Simulation summary

Compound  Theory  Remark  Energy of the configuration with broken surface bonds relative to the lowest-energy intact one [eV]
Co cluster of 5 atoms on the Si(111) surface, each top Si site bearing a single CH3  r2SCAN+rVV10  this method missed its lab check; reactions weren't searched for, so a lower one may exist  -2.57
cluster of 6 Ti atoms on the clean (100) surface of distorted cubic TaN  DFT-PBEsol  a soft, vacancy-free slab, unlike the real crystal; the same calculation in r2SCAN+rVV10 missed its lab check; reactions weren't searched for, so a lower one may exist  -0.97
Ru_3 cluster on α-cristobalite SiO2(101) (4.9 NH2/nm²)  r2SCAN+rVV10  the surface is metastable, as it has a lower form; this method missed its lab check; reactions weren't searched for, so a lower one may exist  -0.43
a 4-atom Ti cluster on TiN(111), with a full layer of O in the places of the next N  r2SCAN+rVV10  an idealized termination; this method missed its lab check; reactions weren't searched for, so a lower one may exist  -0.32
W_5 cluster on 1L-MoS2  r2SCAN+rVV10  this method missed its lab check; reactions weren't searched for, so a lower one may exist  -0.63
W_2 cluster on 1L-MoSe2  r2SCAN+rVV10  this method missed its lab check; reactions weren't searched for, so a lower one may exist  -4.44
a 4-atom Ta cluster on monolayer 1T-HfS2  r2SCAN+rVV10  this method missed its lab check; reactions weren't searched for, so a lower one may exist  -2.04
cluster of 5 Au atoms on adsorbate-free Ge(100) in the p(2×2) buckled-dimer reconstruction  r2SCAN+rVV10  this method missed its lab check; reactions weren't searched for, so a lower one may exist  -0.58
a 2-atom Mo cluster on bare Si0.5Ge0.5(100), with buckled dimers (p(2×2))  r2SCAN+rVV10  this method missed its lab check; reactions weren't searched for, so a lower one may exist  -0.73
a 4-atom Co cluster on monolayer WSe2  r2SCAN+rVV10  this method missed its lab check; reactions weren't searched for, so a lower one may exist  -2.32